r²SCAN gives a substitutional N impurity at the C site (site 2 of 8) in ordered Ge0.125Si0.875C (space group R3m) (N doping level: 4.17%) (remark: doubtful) a net spin moment of the cell of 0.363 μB and a largest spin moment on one atom of 0.020 μB.

r²SCAN predicts that PbSiGe18 (space group Pm) (remark: doubtful: it includes the strain energy of another functional's geometry) has a formation energy of 0.05 eV per atom.

PBE+D3 predicts that antifluorite magnesium plumbide has a density of states within about 0.4 eV of the Fermi level of 0.146 states/eV per atom.

GGA-PBEsol predicts that ordered Sn0.125Si0.375Ge0.5 (space group P-43m) has a transverse speed of sound in a polycrystal of 3.268 km/s and an elastic Debye temperature of 378.9 K.